Computed values

glassy InGaZnO4, O atom (bonded to 1 In, 1 Ga and 2 Zn; to 1 In and 2 Zn without the defect; 3.06 Å from the defect) at interstitial H (charge -1; as H on metal; nearest metals Zn at 1.7 Å, In at 1.8 Å, Zn at 2.8 Å, In at 2.8 Å and Ga at 2.9 Å) by r²SCAN (remark: such values missed their lab check; a learned potential made the glass; usually not the lowest form at this charge; the sign means little, as η is near 1) -> ¹⁷O C_Q 2.60 MHz, asymmetry η_Q of the quadrupole coupling tensor 0.97